Calculations on Na1 O8 Tl1 W2 (I-4) with r²SCAN yield a magnetization M of 0.0 Bohr magnetons per atom.